First-principles data

At the PBEsol, harmonic level, TiSn3O8 (Immm) (element: Ti) shows a PBEsol rms displacement of Ti along one axis at 298 K of 0.067 Å.